DFT results

potassium (q = +1) diffusing along Si³⁺–O–Si⁴⁺ bridge 22 (bond angle 141°) in SiO$_2$/Si(111) interface model A at a strain of -2.4% by PET-MAD (a learned potential) → E$_f$ (relative to the atom in c-Si and the same-charge host) -6.57 eV, E$_m$ 0.898 eV
H jump along Si(0)-Si(+1)-O (entry 16, Si-Si distance 2.34 Å, Si-O-Si angle 139°) in model A of the Si(001)-SiO$_2$ interface with a net charge of +1 by r2SCAN (VASP, relaxed) → E$_f$ (relative to the atom in c-Si and the same-charge host) -0.84 eV, reaction energy ΔE for the diffusion step -0.294 eV
O–Si(IV)–O migration pathway of lithium at the interface between Si(001) and SiO$_2$ for charge state +1 (structure B strained by -1.5%, around site 21, Si–O–Si bridges of 150° and 141°) by HSE06 → E$_f$ (relative to the atom in c-Si and the same-charge host) -1.95 eV, reaction energy ΔE for the diffusion step -0.552 eV, E$_m$ 0 eV
oxygen diffusion step along O–Si(IV)–O at the interface between (001) silicon and SiO$_2$ (model B, around site no. 16, with Si–O–Si angles of 143° and 152°) under a strain of +2.0% with total charge +1 by HSE06 (VASP, on a learned potential's structure) → E$_f$ (relative to the atom in c-Si and the same-charge host) 4.27 eV, E$_m$ 0.911 eV
Si⁰–Si²⁺–O diffusion pathway for phosphorus in the +1 charge state at the interface between (001) silicon and SiO$_2$ (model A, entry 50: Si–Si = 2.35 Å, Si–O–Si = 148°) by r2SCAN (CP2K, on a learned potential's structure) → E$_f$ (relative to the atom in c-Si and the same-charge host) 1.75 eV, E$_m$ 1.26 eV
fluorine (q = -1) diffusing along Si³⁺–O–Si⁴⁺ bridge 22 (bond angle 141°) in SiO$_2$/Si(111) interface model A at a strain of -2.4% by HSE06 → E$_f$ (relative to the atom in c-Si and the same-charge host) -3.04 eV, reaction energy ΔE for the diffusion step 0.790 eV, E$_m$ 2.66 eV